1. SiCl2N(CH3)2* dissociation to SiClN(CH3)2* and Cl* on Mo/Si-terminated t-MoSi2(110): harmonic transition-state theory on optB88-vdW//rev-vdW-DF2 (remark: the same calculation in rev-vdW-DF2 missed its lab check on barriers; no saddle was found on the path) 200 °C forward rate constant, log10(k/s⁻¹) 13.0, 300 °C forward rate constant, log10(k/s⁻¹) 13.1, 400 °C forward rate constant, log10(k/s⁻¹) 13.1, 300 °C reverse rate constant per site at unit coverages, log10(k/s⁻¹) 10.3
2. reaction Al(CH3)(Cp)* → Al(Cp)* + CH3* on Al/Cu-terminated θ-CuAl2(101): harmonic transition-state theory on RPBE//rev-vdW-DF2 200 °C forward rate constant, log10(k/s⁻¹) 6.8, 300 °C forward rate constant, log10(k/s⁻¹) 7.7, 400 °C forward rate constant, log10(k/s⁻¹) 8.3, 300 °C reverse rate constant per site at unit coverages, log10(k/s⁻¹) 3.9
3. the reaction CH3OH* → CH3O* + H* on Rh(211) precovered with 1.7 (Cp) per nm², 1.78 nm² cell: harmonic transition-state theory on optB88-vdW//rev-vdW-DF2 (remark: the same calculation in rev-vdW-DF2 missed its lab check on clean surfaces' barriers; the search may have missed a lower arrangement of the layer) 200 °C forward rate constant, log10(k/s⁻¹) 8.3, 300 °C forward rate constant, log10(k/s⁻¹) 9.1, 400 °C forward rate constant, log10(k/s⁻¹) 9.7, 300 °C reverse rate constant per site at unit coverages, log10(k/s⁻¹) 3.3
4. reaction C2H6* → 2 CH3* on Sc/Si-terminated ScSi(010) (axes c < a < b): harmonic transition-state theory on optB88-vdW//rev-vdW-DF2 (remark: the same calculation in rev-vdW-DF2 missed its lab check on barriers) 200 °C forward rate constant, log10(k/s⁻¹) -9.0, 300 °C forward rate constant, log10(k/s⁻¹) -5.3, 400 °C forward rate constant, log10(k/s⁻¹) -2.7, 300 °C reverse rate constant per site at unit coverages, log10(k/s⁻¹) -8.1, log10 of the reactive sticking probability at 300 °C -16.5